r2SCAN+D4 run on orthorhombic ordered Al0.8Ga0.2N in Immm, #71, (001) in-plane biaxial strain of -1.2% finished: E_strained − E_unstrained = 5.432 meV atom⁻¹, average of the two in-plane principal stresses (tension taken as positive) = -8.816 GPa
DFT (PBEsol) run on tetragonal SrCu2O2 in I4_1/amd, #141, uniaxial [001] strain of -2% finished: E_strained − E_unstrained = 2.665 meV atom⁻¹, uniaxial stress (tension positive) = -2.986 GPa
PET-OMat-S (machine-learned potential) run on rhombohedral Hf2Mn3Ga in R-3m, #166, (0001) in-plane biaxial strain of -0.5% finished: E_strained − E_unstrained = 0.669 meV atom⁻¹, average of the two in-plane principal stresses (tension taken as positive) = -1.473 GPa
AM05 run on 4H-ZnS in P6_3mc, #186, uniaxial [11-20] strain of -2.4% finished: E_strained − E_unstrained = 3.512 meV atom⁻¹, uniaxial stress (tension positive) = -2.373 GPa
EAM (force field) run on tetragonal TaAu in P4/nmm, #129, uniaxial [100] strain of -1.2% finished: E_strained − E_unstrained = 1.026 meV atom⁻¹, uniaxial stress (tension positive) = -1.639 GPa
rev-vdW-DF2 run on RbTlCuAuI4 in C2, +1% uniaxial strain along [100], other dimensions held finished: E_strained − E_unstrained = 0.324 meV atom⁻¹, uniaxial stress (tension positive) = 0.273 GPa
DFT-LDA run on GaAs, uniaxial [111] strain of +1.2% finished: E_strained − E_unstrained = 1.346 meV atom⁻¹, uniaxial stress (tension positive) = 1.593 GPa
PET-OMAD-S (machine-learned potential) run on trigonal InGaAlP3 in P3m1, #156, (0001) in-plane biaxial strain of +0.5% finished: E_strained − E_unstrained = 0.507 meV atom⁻¹, average of the two in-plane principal stresses (tension taken as positive) = 0.750 GPa
rVV10 run on trigonal Bi4As2Se3 in P-3m1, #164, uniaxial [1-100] strain of -1% finished: E_strained − E_unstrained = 0.646 meV atom⁻¹, uniaxial stress (tension positive) = -0.703 GPa
r2SCAN meta-GGA run on KTl2InBr4 in P2/m, -2.4% biaxial strain in the (100) plane, other dimensions held finished: E_strained − E_unstrained = 5.404 meV atom⁻¹, average of the two in-plane principal stresses (tension taken as positive) = -1.033 GPa
DFT (PBEsol) run on rhombohedral ordered In0.2Ga0.8P0.6As0.4 in R3m, #160, +1.5% [11-20] uniaxial strain, lateral dimensions fixed finished: E_strained − E_unstrained = 2.087 meV atom⁻¹, uniaxial stress (tension positive) = 1.986 GPa
HSE06 hybrid DFT run on Cu3AsS4 in P-43m, +1% uniaxial strain along [110] finished: E_strained − E_unstrained = 0.508 meV atom⁻¹, uniaxial stress (tension positive) = 0.887 GPa